At the LAK on r2SCAN geometries level, an O atom (bonded to 2 In and 2 Zn at 1.99 to 2.13 Å) in low-density amorphous structure of InGaZnO4 at 5.53 grams per cubic centimetre (defect-free, melt-quenched sample 1) (remark: such values missed their lab check; a learned potential made the glass) shows a ¹⁷O quadrupole coupling C_Q (eQV_zz/h) of 2.34 MHz.